Computed values

## Ti3Sn7O20 (titanium tin oxide) (Cmmm), (100) surface plane, terminated by 5 O over Ti3Sn7O10, from the bulk band edges
HSE06 hybrid DFT results
conduction band minimum below the vacuum level: 5.14 eV

## bixbyite Dy2O3, Mo_i
r2SCAN with HSE06 band edges results
remark: further charges may be stable
number of unpaired electrons in the +6 charge state: 0.00
number of unpaired electrons in the +5 charge state: 1
number of unpaired electrons in the +4 charge state: 2
number of unpaired electrons in the +3 charge state: 3
number of unpaired electrons in the +2 charge state: 2
number of unpaired electrons in the +1 charge state: 1

## AgCuCdGeSe4 (I-4), (001) surface plane, terminated by a half-occupied layer of AgCu over 2 Se, from the bulk band edges
r2SCAN+rVV10 results
valence band maximum below the vacuum level: 4.87 eV

## CaSn2F6 (P-1), La on Ca's site, in the growth that favours it most
r2SCAN+rVV10 with HSE06 band edges results
formation energy for EF in the middle of the band gap: 0.50 eV

## Be2GeSiAs4 (I-4), Al_Be, 2c site (0, 0.5, 0.25)
HSE06 hybrid DFT results
ε(+1/0) − Ev: 1.22 eV
Ec − ε(+1/0): 0.03 eV

## HfZrO4 (Pc), Al on Hf's site next to Y on Hf's site, an ordered alloy
HSE06 hybrid DFT results
association energy for Al_Hf′ + Y_Hf′ → (Al_Hf-Y_Hf)′′ (positive means attraction): -0.02 eV

## half-Heusler ThPtSn, (111) surface plane, terminated by Th over Pt, from the bulk band edges
HSE06 hybrid DFT results
conduction band minimum below the vacuum level: 1.74 eV

## Sc2Hf3N4 (scandium hafnium nitride) (P-3m1), (0001) surface plane, terminated by Hf over N
r2SCAN meta-GGA results
surface formation energy: 2.51 J m-2

## CuGeAsS (R3m), F_S
HSE06 hybrid DFT results
ε(+1/0) − Ev: 0.37 eV
Ec − ε(+1/0): 0.02 eV

## GeSb2Te4 (R3m), Te on Ge's site, in the growth that favours it most
r2SCAN+rVV10 with HSE06 band edges results
remark: further charges may be stable
defect formation energy of the +2 charge state for EF at the valence band edge: 0.98 eV
defect formation energy of the +1 charge state for EF at the valence band edge: 1.19 eV
defect formation energy of the 0 charge state for EF at the valence band edge: 1.26 eV

## NaLuS2 (sodium lutetium sulfide) (R-3m), (10-14) surface plane, terminated by S over NaLu
r2SCAN meta-GGA results
outward shift δz of outer S atoms with respect to mid-slab: 0.05 Å

## LaTaON2 (Fmmm), (010) surface plane, terminated by O over Ta2N2, from the bulk band edges
r2SCAN meta-GGA results
conduction band minimum below the vacuum level: 4.26 eV

## Au2(SeO3)2(SeO4) (Cmc21), Cl_O, 4a site (0, 0.29, 0.81), in equilibrium with the host's decomposition products
r2SCAN+rVV10 with HSE06 band edges results
defect formation energy of the +1 charge state for EF at the valence band edge: 0.17 eV
defect formation energy of the -1 charge state for EF at the valence band edge: 4.69 eV

## HfGe2 (Cmcm)
r2SCAN meta-GGA results
DOS at EF with SOC: 0.25 per eV per atom

## marcasite FeS2, (101) surface plane, terminated by S over Fe
r2SCAN meta-GGA results
surface formation energy: 0.99 J m-2

## Cu2Mg7O9 (P-1), (023) surface, ending in Cu2Mg7O9 over Cu2Mg7O9, from the bulk band edges
HSE06 hybrid DFT results
valence band maximum below the vacuum level: 5.41 eV